| crystal | space group | case | theory | remark | result |
|---|---|---|---|---|---|
| (118)[11̄0] symmetric tilt GB in C11b-structured WSi₂ | - | - | RPBE | not checked against measurements | specific grain boundary energy 2.040 J/m² |
| InSb | F-43m | slip by 1/2[1-10] on (111), in the shuffle set, under 2% compressive biaxial strain in the plane | DFT (r2SCAN) | - | Burgers vector magnitude of the slip 4.543 angstrom |
| Hf₄CuP | P4/mcc | r2SCAN structure | LAK | - | ballistic-limit conductance per cross-sectional area, current crossing the (001) plane 0.534 ×10¹⁵ S/m²; ballistic-limit conductance per cross-sectional area, current crossing the (100) plane 0.404 ×10¹⁵ S/m²; ballistic-limit conductance per cross-sectional area, current crossing the (110) plane 0.415 ×10¹⁵ S/m²; ballistic-limit conductance per cross-sectional area, current crossing the (101) plane 0.513 ×10¹⁵ S/m²; ballistic-limit conductance per cross-sectional area, current crossing the (111) plane 0.502 ×10¹⁵ S/m² |
| H transfer from adsorbed CH₃OH to adsorbed acac, giving Hacac* + CH₃O*, on Co(0001) | - | Hacac: acetylacetone (enol), acac: acetylacetonate | RPBE//rev-vdW-DF2 | - | energy barrier measured from the isolated adsorbed reactants 0.65 eV |
| pristine bixbyite In₂O₃(111) surface | - | reaction InCl3* + DME(g) → InCl3(DME)* (DME = 1,2-dimethoxyethane) at a top In atom (originally bonded to 5 O), 1.78 nm² cell | RPBE//r2SCAN+rVV10 | not checked against measurements; a state may be metastable; the last uptake includes an O atom's return to its site | energy of reaction for ligand uptake -0.38 eV |
| InN | P6₃mc | Be replacing In at the I_1 fault, (0001) plane,, charge -1 | PBEsol on r2SCAN geometries | not checked against measurements | dopant segregation energy at the site closest to the fault plane, taken from the side of the polar fault with the lower dopant energy, negative values meaning segregation is favored 0.100 eV; dopant segregation energy at the most favorable site near the fault, taken from the side of the polar fault with the lower dopant energy, negative values meaning segregation is favored 0.006 eV |
| OH⁻ + Mn(OH) fragmentation channel in DEA to gaseous Mn(OH)₂ | - | - | B2GP-PLYP-D3(BJ)//ωB97X-D3(BJ) | not checked against measurements | 0 K thermochemical threshold energy 2.62 eV |
| Cl substituting for Ti at the coincidence interface of C54 TiSi2(001) with two sheets of graphene | - | one solute atom per 0.59 nm², matched at 1:4 surface cells, rotated by 0.1°, graphene strained by -2.8% and -3.4%, with a the shortest axis and c the longest | rev-vdW-DF2 | not checked against measurements; an idealized interface, with no sites tried inside the graphene; the solute relaxes over 1 Å off that site | min E_seg vs. substitutional solute in bulk TiSi₂ (E_seg < 0: segregation favored) -4.48 eV |
| SiMe3Cl adsorbed on hydroxylated hexagonal La2O3(0001), with 10.0 OH per nm² | - | coverage 0.83 per nm², intact | ωB97M-V//r2SCAN+rVV10 | not checked against measurements; one of several forms of this termination; the surface is metastable, as it has a lower form; at best metastable, as a reacted form is lower in r2SCAN+rVV10 | adsorption energy (negative if bound) -0.63 eV |
| CuAu-type InGaAs₂ | - | O_As, In and Ga in alternate (001) planes (the real alloy is mostly random), charge +1, Cs symmetry, local vibrational mode: the highest of 2, mainly a stretch of Ga-O | PBEsol at r2SCAN's lattice | - | harmonic vibrational frequency (64-site supercell, single k-point) 441 cm-1 |
| Al(CH₃)₂* + TaF₅* → Al(CH₃)₂F* + TaF₄* on Al₃Ta(110) (Al termination) | - | - | rev-vdW-DF2 | - | breaking Ta-F bond distance at the TS 2.48 angstrom; d(Al–F) at the transition state for the incipient bond 2.51 angstrom; TS imaginary mode frequency with a frozen slab (absolute value) 137 cm-1; Bader charge on the adsorbate in the transition state (net) -2.44 e; ΔE_ZPE‡ for the forward reaction -0.01 eV |
| pair of neutral N and Kr atoms in vacuum | - | lowest electronic state found, head-on collision, by centre-of-mass energy | scalar-relativistic r2SCAN | not checked against measurements | minimum internuclear distance at a collision energy of 1000 eV 0.4041 angstrom; minimum internuclear distance at a collision energy of 3000 eV 0.2563 angstrom |
| reaction SiClN(CH3)2* → N(CH3)2* + SiCl* on Si/Ti-terminated C54-TiSi2(131) (axes a < b < c) | - | - | harmonic transition-state theory on RPBE//rev-vdW-DF2 | only an estimate, as no saddle converged; a reactant or product has no intact minimum | log10 k_b (s⁻¹ per site, unit coverages) at 300 °C 8.3 |
| gaseous Mg(allyl)2⁺ | - | doublet, cation of: bis(allyl)magnesium | ωB97X-D3(BJ) | - | shortest center-to-ligand Mg-C distance 2.163 angstrom; maximum centre-to-ligand Mg–C distance 2.597 angstrom; allyl-Mg-allyl angle 169 degrees |
| freestanding (111)-oriented Hf₀.₅Zr₀.₅O₂ thin film 4 cation layers thick, cut from the ferroelectric orthorhombic Pca2_1 phase | - | polar axis c, Hf and Zr in alternate planes, with 1 × (F⁻ added on the positive face and O replaced by F on the negative face) per 45 Å² cell | r2SCAN+rVV10 | not checked against measurements; the k-mesh can miss a band edge | bulk-referenced electron affinity (positive polarization face) 3.09 eV; electron affinity from the bulk CBM at the negative polar surface 2.70 eV |
| Al_Ni at the asymmetric Σ75 (3 4̄ 0)/(2 1̄1 10) GB (θ = 52.2°) in CsCl-structured NiAl | - | lowest arrangement found, 1.63 antisite atoms per nm² | PBEsol + Landauer transport | the same calculation in r2SCAN missed its lab check on pure metals' clean boundaries; a lower structure may exist; may not be converged | specific resistance (resistance × area) 0.683 fΩ m²; mean reflection coefficient for electrons arriving from the (3 4̄ 0) grain 41.2 %; mean reflection coefficient for electrons arriving from the (2 1̄1 10) grain 41.6 %; Landauer conductance per unit cross-sectional area 0.6059 ×10¹⁵ S/m² |